Calculated properties

Q: What does HSE06 give for the Cl_C defect in 4H-silicon carbide in P63mc (4H, hexagonal C site, charge state +3) (remark: from a small supercell, whose images affect the defect strongly)?
A: The Cl-Si bond length (3 nearest Si atoms) is 2.25 angstrom, the stretching force constant between chlorine and each of its 3 nearest silicon atoms is 3.3 eV/Å², the interatomic distance r(Cl–Si) to the 4th closest Si atom is 2.29 angstrom and the Cl–Si stretching force constant for the 4th nearest Si atom is 2.6 eV/Å².